Simulation summary

We ran DFT-r2SCAN on Bi2O2S [Pnnm] and found that its Raman shift Δν̃ of the most intense peak is 64 cm^-1, its Raman peak area percent (strongest line) is 37, its scattering efficiency per unit path length and solid angle of the strongest Raman peak is 1800 ×10⁻⁹ per cm per sr, its total Raman efficiency S_tot is 4800 ×10⁻⁹ per cm per sr and its Tr(ε_∞)/3 is 9.23. When GdMoO4 [I41/amd] is calculated with r2SCAN+U, the percent change in lattice parameter a per 1% change in volume is 0.40 and the relative change in cell parameter c (%) for a relative volume change of 1% is 0.20. We ran DFT-r2SCAN on Ag2B2SeS3 [C2] and found that its optical dielectric constant is 7.42, its ionic dielectric constant ε_ion is 2.52, its refractive index n is 2.72, its birefringence is 0.217, its below-gap reflectance is 0.214 and its α_e is 21.9 Å³ per formula unit. When AlB2-type ScB2 is calculated with DFT-r2SCAN, the T_c (μ* = 0.10) is 0.48 K and the T_c (μ* = 0.16) is 0.00 K. When K2Pb2O3 [I213] is calculated with r2SCAN with spin–orbit coupling, the equilibrium electron-hole pair density of the undoped crystal at 900 K is 5.4e+15 cm^-3. When Cu2CdSiTeS3 [Cm] is calculated with DFT-r2SCAN, the optical dielectric constant is 7.74, the ionic dielectric constant ε_ion is 2.87, the refractive index n is 2.78, the birefringence is 0.107, the below-gap reflectance is 0.222 and the α_e is 27.9 Å³ per formula unit. We ran r2SCAN with spin–orbit coupling on n-type carriers in BiAsSe3 [P21/m] (remark: The undoped crystal's own electrons and holes change the coefficient by 10 μV/K or more up to 10¹⁸ per cm³ at 300 K, up to 10¹⁹ at 600 K and up to 10²⁰ at 900 K, and the second set's often at heavier doping and lower temperature too. Those values, of which some even have their sign reversed, hang on the gap, and on giving electrons and holes the same relaxation time. r2SCAN usually makes a gap too narrow. HSE06 gives these bands a gap of 0.30 eV) and found that its Seebeck coefficient α for a doping density of 1e+18/cm³ at room temperature is -258 μV K⁻¹, its Seebeck coefficient α for a doping density of 1e+19/cm³ at room temperature is -226 μV K⁻¹, its Seebeck coefficient α for a doping density of 1e+20/cm³ at room temperature is -121 μV K⁻¹ and its Seebeck coefficient α for a doping density of 1e+21/cm³ at room temperature is -24 μV K⁻¹. We ran DFT-r2SCAN on wurtsalt ZnZrN2 [P3m1] and found that its average vibrational frequency of the zinc atoms is 163 cm^-1, its average vibrational frequency of the zirconium atoms is 202 cm^-1 and its average vibrational frequency of the nitrogen atoms is 497 cm^-1. We ran r2SCAN with spin–orbit coupling on holes in BaSr2O3 [Immm] and found that its Seebeck coefficient α for a doping density of 1e+18/cm³ at 600 K is 767 μV K⁻¹, its Seebeck coefficient α for a doping density of 1e+19/cm³ at 600 K is 568 μV K⁻¹, its Seebeck coefficient α for a doping density of 1e+20/cm³ at 600 K is 369 μV K⁻¹ and its Seebeck coefficient α for a doping density of 1e+21/cm³ at 600 K is 164 μV K⁻¹. When holes in Ag2HgGeTe2S2 [Fmm2] is calculated with HSE06 with spin–orbit coupling, the peak relaxation-time-normalized power factor at room temperature with S at least 100 μV K⁻¹ in absolute value is 16 ×10¹⁰ W/(m K² s). When BaCu2SnSe4 [Ama2] is calculated with r2SCAN+rVV10 and r2SCAN (remark: signs depend on the cell's orientation), the piezoelectric coefficient e15 is -0.05 C/m2, the piezoelectric coefficient e24 is -0.04 C/m2, the piezoelectric coefficient e31 is 0.07 C/m2, the piezoelectric coefficient e32 is -0.34 C/m2 and the piezoelectric coefficient e33 is -0.02 C/m2. We ran DFT-r2SCAN on Ag2ZnSnS4 [I-4] and found that its rms vibrational amplitude of silver in the c direction at 298 K is 0.186 Å, its root mean square atomic displacement (Ag, ⊥ c, 298 K) is 0.174 Å, its rms vibrational amplitude of zinc in the c direction at 298 K is 0.126 Å, its root mean square atomic displacement (Zn, ⊥ c, 298 K) is 0.127 Å, its rms vibrational amplitude of tin in the c direction at 298 K is 0.107 Å and its root mean square atomic displacement (Sn, ⊥ c, 298 K) is 0.107 Å.